DFT results

crystal & theory & surface energy [J/m²] \\
\hline
(110)-oriented CsCl-type ThTe surface & r²SCAN+rVV10 & 1.11 \\